Formula, Symmetry, Theory, D(E) averaged from about 0.4 eV below to about 0.4 eV above E_F [states/eV per atom]
Ca₃InO, Pm-3m, HISS, 0.425